Simulation summary

At the ωB97M-V//ωB97X-D3(BJ) level, the gas-phase reaction Al(CH3CH(CH3)O)(CH3)2 + SiCl(OSiH3)3 → Al(CH3)2Cl + Si(OSiH3)3(OCH(CH3)2) (second reactant: a molecular model of a chloride; surface modeled: silica) (remark: not checked against measurements) shows an activation enthalpy at 298 K relative to the separated reactants on the singlet surface of -37.0 kJ/mol.
According to ωB97X-D3(BJ), the reactant complex of the gas-phase protolysis HfCl4 + N2H4 → Hf(NH2NH)Cl3 + HCl (singlet) has a Hf–Cl distance (bond broken in the reaction) of 2.42 Å, a Mayer bond order of the Hf–Cl bond broken in the reaction of 0.91, a H–N distance (bond broken in the reaction) of 1.01 Å, a Mayer bond order of the H–N bond broken in the reaction of 0.95, a r(Hf–N) for the bond made in the reaction of 2.34 Å and a Mayer bond order of the Hf–N bond formed in the reaction of 0.74.
At the PBEsol level, aluminum-doped tetragonal HfO<sub>2</sub> (space group P42/nmc) with Al on 6.25% of its cation sites and compensating vacancies on 1.56% of its O sites (ε<sub>xx</sub> = ε<sub>yy</sub> = -2% referred to the polar phase's (111) plane, this phase's own lowest-energy orientation, one SQS realization, Hf<sub>30</sub>Al<sub>2</sub>O<sub>63</sub>) (remark: the same calculation in r2SCAN+rVV10 missed its lab check; the tetragonal cell is distorted, and is tetragonal only on average) shows an ε<sub>r</sub>^S (static, mean) of 26.4, a clamped out-of-plane static dielectric constant, with the fourfold axis tilted about 55° from the normal of 28.3, a minimum principal static dielectric constant (clamped, constant strain) of 20.0, an intermediate principal low-frequency dielectric constant at constant strain, ionic plus electronic of 26.9 and a highest principal static relative permittivity at constant strain of 32.4.
At the LAK on r²SCAN geometries level, an O atom (bonded to 1 Ga and 3 Zn; 3.35 Å from the defect) at an O vacancy (charge +2; the missing O was bonded to 3 In and 1 Zn; nearest metals In at 2.2 Å, In at 2.4 Å, Zn at 2.5 Å, In at 2.5 Å and Zn at 3.1 Å) in amorphous InGaZnO4 (remark: such values missed their lab check; a learned potential made the glass) shows a ¹⁷O quadrupolar coupling constant C_Q of -2.37 MHz.
According to ωB97X-D3(BJ), the exit-channel complex of the gas-phase SiCl<sub>4</sub> + Al(C<sub>2</sub>H<sub>5</sub>)<sub>3</sub> → SiCl<sub>3</sub>CH<sub>2</sub>CH<sub>3</sub> + Al(C<sub>2</sub>H<sub>5</sub>)<sub>2</sub>Cl ligand exchange (2S+1 = 1) has a ΔS with respect to the free reactants at 298 K and 1 bar of -155.8 J/(mol K), a Cl–Al distance for the extra bond between the two reactants of 2.59 Å, a Cl–Al Mayer BO (additional inter-reactant bond) of 0.29 and a total Hirshfeld charge of the reactant 1 fragment of -0.02 e.
At the r²SCAN+rVV10 level, SiH<sub>3</sub>Cl adsorbed on a bare TiSi<sub>2</sub> (C54) (001) slab (associative (non-dissociative) adsorption at 0.64 nm⁻²) (remark: the thin slab distorts; the surface is metastable, as it has a lower form; at best metastable, as a reacted form is lower in r2SCAN+rVV10) shows a shortest interfacial Si-Ti bond, adsorbate Si to substrate Ti of 2.60 Å, a shortest interfacial H-Ti bond, adsorbate H to substrate Ti of 1.84 Å, a largest Δr(Si–H) upon adsorption of 0.241 Å and a largest Δr(Si–Cl) upon adsorption of 0.072 Å.
According to HSE06 (relaxed in HSE06), Cl on O's site in amorphous In-Zn oxide (In:Zn = 1:1) (at an O site originally bonded to Zn at 1.96 Å, In at 2.09 Å, In at 2.14 Å, Zn at 2.22 Å, Fermi level at the conduction band minimum, against ½Cl2 and ½O2) (remark: a learned potential made the glass; not checked against measurements; one site in one model) has a formation energy of the defect in the +1 charge state of 0.95 eV.
According to ωB97M-V//ωB97X-D3(BJ), the gas-phase dissociation Hf(NHMe)(OMe)3 → Hf(NHMe)(OMe)2 + OCH3 (remark: not checked against measurements) has a bond dissociation energy D_0 of 5.10 eV.